Simulation summary

When NiSn in P6₃/mmc, #194 is calculated with r2SCAN, quasi-harmonic to first order, the αV/3 at 300 K (r2SCAN) is 11.5 ×10⁻⁶ K⁻¹, the average linear thermal expansion coefficient from 300 to 1000 K calculated with r2SCAN is 12.1 ×10⁻⁶ K⁻¹, the r2SCAN-calculated mean Grüneisen constant at 300 K is 1.81 and the r2SCAN thermal pressure coefficient at 300 K is 4.22 MPa/K. We ran r2SCAN meta-GGA on La₄O₄Se₃ in Amm2, #38 and found that its electronic contribution to the dielectric constant from r2SCAN is 7.27. When Mg₂InPN₄ in Pmn2₁, #31 is calculated with HSE06 hybrid DFT, the calculated minimum direct band gap is 3.26 eV. When BaMg₃TiN₄ in Cm, #8 is calculated with r2SCAN meta-GGA, the volume per atom is 13.9 A^3/atom. When Sb₈Te₉ in R3̄m, #166 is calculated with HSE06+D3, the ΔEf is -0.11 eV atom⁻¹. We ran r2SCAN+rVV10 on NaBi in P4/mmm and found that its volume per atom is 27.6 A^3/atom. When Sn4SeS3 in P-1 is calculated with r2SCAN+rVV10, the volume per atom is 25.3 A^3/atom. When KScGe₂O₆ in C2/c, #15 is calculated with HSE06 hybrid DFT, the calculated electronic band gap is 5.61 eV.